With HSE06 hybrid DFT, we obtain for La15TlO24 (R-3) a computed band gap of 3.7 eV.